Simulation summary

DFT (r2SCAN) predicts that Sc3InGaN5 in Cm has an electron effective mass of 0.70 mₑ.
DFT (PBEsol) predicts that MgZnGeSiN4 in P1 has an electron effective mass of 0.28 mₑ.
DFT (r2SCAN) predicts that Al3GaSb2As2 in Cmm2 has an electron effective mass of 0.14 mₑ.
DFT (PBEsol) predicts that Mg3CdZn4O8 in P3m1 has an electron effective mass of 0.21 mₑ.
r2SCAN+D3(BJ) predicts that a free-standing 2D crystal of antimony selenide in Pnma (2L) (remark: doubtful) has an electron effective mass of 0.20 mₑ.
DFT (PBEsol) gives Zr3GeO8 in I-42m (remark: doubtful) an electron effective mass of 1.23 mₑ.
DFT (PBEsol) predicts that ordered In0.2Al0.8P in R3m has an electron effective mass of 0.34 mₑ.
optB86b-vdW gives HfGeSi4N8 in Pm an electron effective mass of 0.95 mₑ.
DFT (PBEsol) gives HfZr2Si3N8 in Pm an electron effective mass of 1.10 mₑ.
DFT-LDA predicts that SnPtS4 in P2/m has an electron effective mass of 0.46 mₑ.
DFT-LDA predicts that a free-standing 2D crystal of MoSeTe in Pmma (2L) has an electron effective mass of 0.67 mₑ.
DFT (PBE) predicts that SnGeSi4O12 in C2 has an electron effective mass of 0.65 mₑ.
GLLB-SC predicts that Sb2S3 in C2/m has an electron effective mass of 0.51 mₑ.
DFT (PBEsol) gives Ga3BP4 in P-43m an electron effective mass of 0.28 mₑ.
PBE+D3 gives Cd2Zn2Se3Te in Cm an electron effective mass of 0.07 mₑ.
DFT (PBEsol) gives AlVC2 in R3m an electron effective mass of 0.67 mₑ.
DFT (PBEsol) predicts that ScBiAl2O6 in P42/mcm (remark: doubtful) has an electron effective mass of 1.33 mₑ.
rev-vdW-DF2 predicts that a sheet of rhombohedral Bi2Te3 in R-3m (1 layer) has an electron effective mass of 0.09 mₑ.
mBJ gives Al3GaB4N4As4 in P-6m2 (remark: doubtful: the gap is so narrow that the bands may be inverted) an electron effective mass of 0.12 mₑ.
rev-vdW-DF2 gives Al3GaNAs3 in Cm an electron effective mass of 0.11 mₑ.
SCAN gives CdTeMoO6 in P-421m (remark: doubtful: the result may have an error that comes from the set-up or the analysis) an electron effective mass of 1.76 mₑ.
DFT (PBEsol) predicts that ordered Mg0.5Zn0.5O in Pmmm has an electron effective mass of 0.27 mₑ.
rev-vdW-DF2 gives a free-standing 2D crystal of MgGeSi2O6 in R3 (1 monolayer) an electron effective mass of 1.12 mₑ.
DFT (PBEsol) gives YLuScAlO6 in R3 an electron effective mass of 2.07 mₑ.
DFT (PBE) predicts that Zn2CdSn3O6 in Cm has an electron effective mass of 0.19 mₑ.
PBE+D3 gives SnSi2GeO8 in C2 an electron effective mass of 0.61 mₑ.
PBE+D3(BJ) predicts that InAlSSe in Pm (remark: doubtful) has an electron effective mass of 0.19 mₑ.
WC predicts that YScF6 in Fm-3m (remark: doubtful) has an electron effective mass of 1.98 mₑ.
DFT (r2SCAN) gives MgZn2Cd3O6 in Cm an electron effective mass of 0.16 mₑ.
DFT (PBE) predicts that CsRbLu2Se4 in C2/m (remark: doubtful) has an electron effective mass of 0.48 mₑ.
DFT (PBE) predicts that yttrium orthoaluminate in R32 has an electron effective mass of 0.48 mₑ.
DFT (PBE) predicts that Si3GeSn2 in Imm2 (remark: doubtful: the gap is so narrow that the bands may be inverted) has an electron effective mass of 0.25 mₑ.